DFT results

compound & functional & remark & result \\
\hline
Hf2Au/zinc telluride (110) contact & DFT (r2SCAN) & - & interfacial energy per unit area (γ_int) 0.62 J/m2 \\
Hf3Zr/alumina interface & r2SCAN with HSE06 band edges & a learned potential made the glass; doubtful & Schottky barrier Φp 4.768 eV \\
orthorhombic thallium fluoride (100) on top of rhombohedral zinc hexafluorostannate (01-12) & r2SCAN+rVV10 & - & W_sep 0.24 J/m2; shortest interatomic distance across the interface 2.90 Å; interface dipole Δ -0.27 eV \\
Pbam Bi2Al4O9(100) on I-4 BAsO4(100) & r2SCAN+rVV10 & - & W_sep 0.11 J/m2; shortest interatomic distance across the interface 3.02 Å; interface dipole Δ 0.06 eV \\
film of cubic YPd3 (110) on rhombohedral LiRhO2 (10-14) & r2SCAN+rVV10 with HSE06 band edges & this method failed a lab check: a barrier's change between two metals on one substrate & Schottky barrier Φn 2.00 eV; Schottky barrier Φp 1.38 eV \\
P63/mcm Ta5N6(10-10) on I-42m Cu2ZnGeS4(001) & r2SCAN+rVV10 & this method failed a lab check: work of separation & W_sep 2.81 J/m2 \\
NbPt2/3C-SiC (110) contact & DFT (r2SCAN) & - & interfacial energy per unit area (γ_int) 1.83 J/m2 \\
cubic Pd3Sn (100) on top of tetragonal magnesium fluoride (100) & r2SCAN+rVV10 & this method failed a lab check: work of separation & W_sep 0.44 J/m2 \\
amorphous Zr0.7Ta0.3O2.15 on GaN & dielectric-dependent PBE0 & a learned potential made the glass & calculated energy gap of the insulator 5.618 eV \\
F-43m InP(111)B on Fddd RuAl2(001) & r2SCAN+rVV10 with HSE06 band edges & - & VBO (film − the substrate) -0.74 eV; CBO (film − the substrate) 0.05 eV \\
B1 thorium monoselenide (100) on top of ReO3-type scandium fluoride (100) & r2SCAN+rVV10 & - & shortest interatomic distance across the interface 2.32 Å; interface dipole Δ -1.35 eV \\
Ta2AlC/cadmium telluride (110) contact & r2SCAN with HSE06 band edges & this method failed its lab check & Schottky barrier Φn -0.47 eV; Schottky barrier Φp 1.71 eV \\
AlLuO3 in contact with 4H-SiC & DFT (r2SCAN) & a learned potential made the glass & dielectric film density 6.543 g/cm^3; insulator's high-frequency relative permittivity ε∞ 3.216 \\
ML hafnium diselenide in contact with zirconium carbide (100) & r2SCAN+rVV10 & - & unrelaxed interfacial cleavage energy 0.733 J/m2; sheet-to-surface distance 2.993 Å; work function Φ of the contact 3.979 eV; vacuum level change (sheet-covered minus bare surface) 0.859 eV \\
Al0.5Ga0.5As0.4375Sb0.5625–Al0.375Ga0.625As0.625Sb0.375 heterointerface, (110) orientation, at the in-plane lattice constant of InP & HSE06 + SOC & - & CBO (second layer − the first layer) -0.308 eV; VBO (first layer − the second layer) 0.101 eV; calculated band gap Eg of the first layer 1.381 eV; calculated band gap Eg of the second layer 1.174 eV \\
Lu0.8Hf0.2O1.6 in contact with germanium & dielectric-dependent PBE0 & a learned potential made the glass; this method failed its lab check & calculated energy gap of the insulator 5.814 eV \\